A 2D form of Sn3SSe5 was studied in r²SCAN, where its orientationally averaged effective hole mass (harmonic average) equals 0.406 m₀.

Within r2SCAN+rVV10, a 2D form of rhombohedral BiSnSbTe4 in #160 (2 layers) (remark: doubtful) is found to have an EA of 4.27 eV.

The (11-20) surface of Ba2N in R-3m (5.9 Å film) was studied in AM05, where its WF equals 0.39 eV.

Sn_{Al} in trigonal Al3In3SbP2As3 in #157 (1 in 9) was studied in GGA-PBEsol, where its computed maximum gap around the Fermi energy equals 0.537 eV and its computed energy gap between occupied and unoccupied states equals 0.000 eV.

V_{Zr}^× (site 1 of 2) in orthorhombic CrZr4N5 in #71 (30-atom cell) was studied in HSE06, where its total spin magnetic moment of the cell equals 8.71 μB and its max. atomic spin moment ms equals 2.758 μB.

Hf_{Ta} in orthorhombic ReTa in #65 (1 in 16) was studied in GGA-PBE (remark: doubtful: it includes the strain energy of another functional's geometry), where its substitutional energy equals 0.03 eV.

O_{N} (next to 4 Ti and 2 Zr) in tetragonal TiZrN2 in #123 (25% O) was studied in GGA-PBE, where its lattice parameter along the a axis equals 3.163 angstrom, its c-axis length equals 4.431 angstrom, its average distance from the dopant site to its 6 nearest neighbors equals 2.251 angstrom and its atomic volume change ΔΩ/Ω0 equals 0.535 %.

Within GGA-PBEsol, θ-TaN(11-20) surface (7.3 Å film) is found to have a WF of 4.49 eV. In experiments on TaN (phase not stated), the work function is 4.3 eV (film, approximate, gate metal).

Within LDA, trigonal VSc2N3(10-10) surface in #164 (5.2 Å film) is found to have a mean NN distance of 1.967 angstrom, a slab thickness between the outermost nuclei of 4.073 angstrom and a minimum nearest-neighbour distance of 1.827 angstrom.

Within GGA-PBE, substitutional vanadium on the titanium site in orthorhombic TiBaO3 (1 in 6) is found to have a total spin magnetic moment of the cell of 1 μB and a max. atomic spin moment ms of 0.888 μB.

Within HSE06, Mn_{Mo} in hexagonal TaMo2WN4 in #187 (1 in 8) is found to have a total spin magnetic moment of the cell of 1.617 μB and a max. atomic spin moment ms of 3.852 μB.

trigonal ZnHgMgTe3(11-20) surface in #156 (9.0 Å film) was studied in GGA-PBE, where its surface formation energy equals 0.26 J/m².

tetragonal Sn2TiZrBa4O12 in #139 was studied in GGA-PBE, where its bulk modulus B equals 146 GPa.

Li_{i}^× in trigonal Al2GaPAs2 in #156 (24-atom cell, from the pure elements) was studied in r2SCAN+D3(BJ) (remark: doubtful: it includes the strain energy of another functional's geometry), where its ΔEf equals 0.48 eV.

Within PET-MAD-S 1.6 (machine-learned potential), orthorhombic NbTaN2(100) surface in #44 (8.9 Å film) is found to have a surface formation energy of 3.37 J/m².

Within GGA-PBE, hexagonal CdS(11-20) surface (8.4 Å film) is found to have an EA of 4.28 eV. In the lab, CdS (P63mc) shows an electron affinity of 4.5 eV.

A sheet of CuBr2 in C2/m (1 layer) was studied in PBE+D3(BJ), where its computed VBM–CBM gap equals 0.00 eV.

Within PBE+D3(BJ), monoclinic PtSnS2Se2 in #12 (remark: doubtful: the gap is so narrow that the bands may be inverted) is found to have an orientationally averaged effective hole mass (harmonic average) of 0.361 m₀.

monoclinic SnCdI3Br in #8 was studied in LDA (remark: doubtful: it includes the strain energy of another functional's geometry), where its alloy formation enthalpy from the C2/m parent compounds CdSnBr4 and CdSnI4 equals 6.238 meV atom⁻¹.

Within GGA-PBEsol, tetragonal AlLaTe3(100) surface in #119 (4.4 Å film) is found to have a mean NN distance of 2.776 angstrom, a slab thickness between the outermost nuclei of 3.389 angstrom and a minimum nearest-neighbour distance of 2.656 angstrom.

tetragonal Cu2AgWTi in #107 was studied in r²SCAN, where its lattice parameter along the a axis equals 2.730 angstrom, its c-axis length equals 19.42 angstrom, its theoretical density equals 10.71 g/cc, its mean NN distance equals 2.687 angstrom and its minimum nearest-neighbour distance equals 2.673 angstrom.

Within PBE+D3(BJ), a 2D form of monoclinic Sn2NbSe6 in #12 (2 layers) is found to have a density of states within about 0.2 eV of the Fermi energy of 0.220 states/eV per atom.

V_{Ge}^× (site 3 of 7) in monoclinic Ge7Si3 in #8 (30-atom cell) was studied in LDA, where its computed energy gap between occupied and unoccupied states equals 0.000 eV.

Sn_{i}^× in monoclinic Sn2TiZrS8 in #12 (24-atom cell, from the pure elements) was studied in MACE-MPA-0 (machine-learned potential), where its ΔEf equals -0.48 eV.